Simulation summary

Within LDA, a (010)-oriented surface of Pd$_{3}$Sb$_{2}$ (No. 72) (5.4 Å slab) (remark: doubtful: it includes the strain energy of another functional's geometry) is found to have a surface energy of 0.89 J/m2. Within SevenNet-l3i5 (machine-learned potential), a (110)-oriented surface of Hf$_{3}$SiC (No. 63) (6.5 Å slab) is found to have a surface energy of 1.85 J/m2. Within PBEsol, a (11$\bar{2}$0)-oriented surface of Ni$_{3}$C (No. 182) (11.3 Å slab) is found to have a surface energy of 2.61 J/m2. The (110) surface of La8Ag2Al (C2/m) (4.9 Å film) was studied in r2SCAN, where its surface energy equals 0.80 J/m2. Within HSE12, a (100)-oriented surface of SnNi$_{2}$La$_{2}$ (No. 127) (11.2 Å slab) (remark: doubtful: it includes the strain energy of another functional's geometry) is found to have a surface energy of 1.08 J/m2. Within SevenNet-0+D3(BJ) (machine-learned potential), a (010)-oriented surface of Mg$_{2}$SrO$_{3}$ (No. 71) (8.3 Å slab) is found to have a surface energy of 1.21 J/m2. The (010) surface of Ga2NP (Cm) (8.8 Å film) was studied in r2SCAN (remark: doubtful: the cell isn't fully relaxed), where its surface energy equals 0.66 J/m2. Within r2SCAN, a (100)-oriented surface of Al$_{5}$Ni$_{4}$Ru (No. 12) (11.8 Å slab) is found to have a surface energy of 2.10 J/m2. The (100) surface of Ga5As4Sb (I-4) (4.5 Å film) was studied in r2SCAN, where its surface energy equals 1.13 J/m2. A (0001)-oriented surface of body-centered cubic V (10.6 Å slab) was studied in TM (remark: doubtful: it includes the strain energy of another functional's geometry), where its surface energy equals 3.30 J/m2. When V (bcc, Im-3m) is measured, the mean surface energy is 2.5 J/m². The (010) surface of MnFe3Co (Cmmm) (9.9 Å film) was studied in PBEsol, where its surface energy equals 2.70 J/m2. A (110)-oriented surface of RhNbZr$_{2}$ (No. 123) (9.3 Å slab) was studied in PBEsol, where its surface energy equals 1.97 J/m2.